Computed values

Crystal; Functional; log₁₀ of the forward rate constant k_f (s⁻¹) at 200 °C; log₁₀ of the forward rate constant k_f (s⁻¹) at 300 °C; log₁₀ of the forward rate constant k_f (s⁻¹) at 400 °C; log10 k_b (s⁻¹ per site, unit coverages) at 300 °C
CH2CHCH2* → CH2CCH2* + H* on Ru(0001); harmonic transition-state theory on RPBE//rev-vdW-DF2; 10.5; 11.0; 11.3; 8.8